DFT results

When an N atom (in F5H5HfN3W; bonded to W and Hf; accepting an H bond from N) of the adsorbed product of the step Hf-N-H* + WF6 → Hf-N-WF5* + HF (earlier: HfCl4 binds at N-H and loses Cl as HCl, then NH3 replaces the grafted group's Cl with NH2, releasing HCl (three times)) on β-Si$_3$N$_4$(0001) surface with 6.0 NH$_2$ and 6.0 NH groups per nm² (surface coverage 0.67 nm⁻²) is calculated with r²SCAN+rVV10 (remark: the product may have lower forms), the N–W bond length is 1.75 Å, the N–Hf bond length is 2.19 Å, the length of the hydrogen bond accepted from nitrogen, measured between H and the acceptor is 1.90 Å and the vertical offset Δz from the highest non-H atom of the pre-adsorption surface is 1.1 Å.